{"compound": "ordered In0.5Al0.5P0.5Sb0.5", "space_group": "P2221", "method": "DFT (LDA)", "lowest optical phonon frequency at Γ (imaginary shown as negative) [cm⁻¹]": 48.20}
{"compound": "hcp elemental silver", "system": "+0.75% shear strain between [11-20] and [0001]", "method": "PET-OMAD-S (machine-learned potential)", "lowest optical phonon frequency at Γ (imaginary shown as negative) [cm⁻¹]": 74.03}
{"compound": "AuNiTi2", "space_group": "P4mm", "system": "+2.4% biaxial strain in the (100) plane", "method": "DFT (LDA)", "V/N [Å^3/atom]": 14.6}
{"compound": "NiLa", "space_group": "R-3m", "method": "hybrid DFT (HSE06)", "remark": "without LO-TO splitting", "highest Γ-point phonon frequency [cm⁻¹]": 236}